Calculated properties

When a neutral arsenic vacancy (site 1 of 2) in La₆BiAs₃Te₂ (P1̄, No. 2) (36-atom simulation cell) is calculated with GGA-PBEsol, the N(E) within ~0.4 eV of EF is 0.468 states/eV per atom. We ran HSEsol on a cadmium-for-magnesium substitution in MgAu₅Ag₂ (C2/m, No. 12) (1 out of 4) and found that its N(E) within ~0.4 eV of EF is 0.232 states/eV per atom. We ran GGA-PBEsol on MnPt3Sb8 (R-3) (remark: not the ground state) and found that its N(E) within ~0.4 eV of EF is 0.380 states/eV per atom, its spin polarisation in the vicinity of the Fermi level is -38.61 % and its maximum site-projected spin moment is 2.768 Bohr magnetons. We ran vdW-DF3-opt1 on a neutral carbon antisite on the nitrogen site (site 2 of 3) in HfNb₅C₃N₃ (P3m1, No. 156) (48-atom simulation cell) and found that its N(E) within ~0.4 eV of EF is 0.349 states/eV per atom. When a titanium-for-platinum substitution in Pt₂Al₃ (P3̄m1, No. 164) (1 out of 18) is calculated with r²SCAN, the N(E) within ~0.4 eV of EF is 0.268 states/eV per atom. We ran HSE on a neutral indium vacancy (site 1 of 2) in Zr₄AuIn₃ (P4/mmm, No. 123) (32-atom simulation cell) and found that its N(E) within ~0.4 eV of EF is 0.569 states/eV per atom. When a neutral phosphorus vacancy (4-fold site) in BaCu₂P₂ (P4/nmm, No. 129) (30-atom simulation cell) is calculated with HSE (remark: doubtful: the average over energy may be far from the value at the Fermi level itself, and can even change the other way), the N(E) within ~0.4 eV of EF is 0.278 states/eV per atom. We ran GGA-PBEsol on a neutral calcium vacancy (12-fold site) in Ca₃Cu₂Mn₂As₄ (P3̄m1, No. 164) (33-atom simulation cell) and found that its N(E) within ~0.4 eV of EF is 0.282 states/eV per atom, its total magnetic moment per cell is 0.000 Bohr magnetons and its maximum site-projected spin moment is 3.410 Bohr magnetons.